Crystal & Symmetry & System & Method & Result \\
\hline
hexagonal CdK$_{6}$Te$_{4}$ & P6$_{3}$mc & - & r²SCAN+rVV10 & density 3.29 g/cm³; energy above competing phases -29 meV/atom; cohesive energy 2.69 eV/atom \\
orthorhombic Pd$_{6}$MnMg$_{2}$ & Pnma & gap: HSE06, wavelength: 365, period: 100, width: 30, height: 150 & r²SCAN, with independent particles & film's refractive index n at 365 nm 1.76; film's extinction coefficient k at 365 nm 2.55 \\